{"compound": "Pt2Sc4Zn5", "space_group": "No. 10", "method": "r²SCAN", "width of the energy range where the principal components of Re ε differ in sign [eV]": 0.00, "average interband contribution to Im(ε) in the 800–2500 nm range": 48}
{"compound": "P2Sb2TiZr3", "space_group": "No. 156", "method": "r²SCAN", "small-sphere absorption in water over the 400–700 nm range [μm²/μm³]": 12, "small-sphere absorption in water over the 700–1350 nm range [μm²/μm³]": 5.8}
{"compound": "AlBa3Ge2In", "space_group": "No. 44", "method": "r²SCAN", "remark": "metallic, and in good metals electrons carry most of the heat", "K/G": 1.61, "compressional wave velocity [km s⁻¹]": 3.61, "transverse sound velocity [km s⁻¹]": 2.10, "Debye sound velocity vD [km s⁻¹]": 2.33, "ΘD [K]": 216, "κ_min [W m⁻¹ K⁻¹]": 0.42}
{"compound": "Na2LiBiMg2O6", "space_group": "C2/m", "method": "r²SCAN", "mean Bader atomic volume of sodium [Å^3]": 7.4, "mean Bader atomic volume of lithium [Å^3]": 3.6, "mean Bader atomic volume of bismuth [Å^3]": 12.4, "mean Bader atomic volume of magnesium [Å^3]": 4.7, "mean Bader atomic volume of oxygen [Å^3]": 15.4}
{"compound": "MnSc2Zn16", "space_group": "No. 160", "method": "r²SCAN", "Vzz(Mn) [×10²¹ V/m²]": -0.87, "asymmetry parameter of the electric field gradient at Mn": 0.00, "Mn NQCC (absolute value) [MHz]": 6.93, "maximum manganese nuclear quadrupole resonance (NQR) frequency [MHz]": 2.08}
{"compound": "S2Se3SnY6", "space_group": "No. 12", "method": "r²SCAN", "Vzz(Sn) [×10²¹ V/m²]": -1.80, "asymmetry parameter of the electric field gradient at Sn": 0.50, "Vzz(S) [×10²¹ V/m²]": -0.84, "asymmetry parameter of the electric field gradient at S": 0.11, "S NQCC (absolute value) [MHz]": 1.41, "maximum sulfur nuclear quadrupole resonance (NQR) frequency [MHz]": 0.708}
{"compound": "FeGe2Sr", "space_group": "No. 11", "method": "r²SCAN", "Sr 4d contribution to N(EF) in states per eV per Sr atom": 0.21, "Fe 3d contribution to N(EF) in states per eV per Fe atom": 0.97, "Ge 4s contribution to N(EF) in states per eV per Ge atom": 0.026, "Ge 4p contribution to N(EF) in states per eV per Ge atom": 0.25}
{"compound": "YMgRh2", "space_group": "Fm-3m", "method": "r²SCAN", "CIELAB lightness L*": 80, "a* value": -3, "color parameter b*": 8, "CIELAB chroma": 9}
{"compound": "In2Pt9Sn", "space_group": "No. 123", "method": "r²SCAN", "Sn 5s electron count per atom (filled states)": 1.4, "normalized first moment of the occupied Sn 5s projected density of states about EF [eV]": -7.84, "Sn 5p electron count per atom (filled states)": 2.5, "normalized first moment of the occupied Sn 5p projected density of states about EF [eV]": -5.17}
{"compound": "Y6SbAs2S3", "space_group": "C2/m", "method": "r²SCAN", "shear modulus [GPa]": 54.5, "Young's modulus (Y) [GPa]": 134, "Poisson's ratio": 0.23, "calculated density [g/cm3]": 5.25, "modulus of hydrostatic compression [GPa]": 83.2, "universal anisotropic index": 0.71}
{"compound": "6H-perovskite Ba3LiO9Os2", "method": "r²SCAN", "remark": "metallic, and in good metals electrons carry most of the heat", "K/G": 2.51, "compressional wave velocity [km s⁻¹]": 4.34, "transverse sound velocity [km s⁻¹]": 2.22, "Debye sound velocity vD [km s⁻¹]": 2.48, "ΘD [K]": 309, "κ_min [W m⁻¹ K⁻¹]": 0.85}
{"compound": "BiRb2S4Y", "space_group": "No. 10", "method": "r²SCAN+rVV10", "mean Bader atomic volume of rubidium [Å^3]": 27.3, "mean Bader atomic volume of yttrium [Å^3]": 14.8, "mean Bader atomic volume of bismuth [Å^3]": 22.1, "mean Bader atomic volume of sulfur [Å^3]": 32.5}
{"compound": "AsBrZn2", "space_group": "No. 122", "method": "r²SCAN+rVV10", "mean Bader atomic volume of zinc [Å^3]": 16.8, "mean Bader atomic volume of arsenic [Å^3]": 30.4, "mean Bader atomic volume of bromine [Å^3]": 33.8}
{"compound": "CaHfPd6", "space_group": "No. 123", "method": "r²SCAN", "small-sphere absorption in water over the 400–700 nm range [μm²/μm³]": 10, "small-sphere absorption in water over the 700–1350 nm range [μm²/μm³]": 4.9}
{"compound": "K2PdTe2", "space_group": "Immm", "method": "HSE", "computed band gap Eg [eV]": 0.9}
{"compound": "Br6CdTl2Zn", "space_group": "No. 1", "method": "r²SCAN+rVV10", "Vzz(Cd) [×10²¹ V/m²]": 10.0, "asymmetry parameter of the electric field gradient at Cd": 0.86, "Vzz(Zn) [×10²¹ V/m²]": 2.64, "asymmetry parameter of the electric field gradient at Zn": 0.83, "Zn NQCC (absolute value) [MHz]": 7.78, "maximum zinc nuclear quadrupole resonance (NQR) frequency [MHz]": 2.12}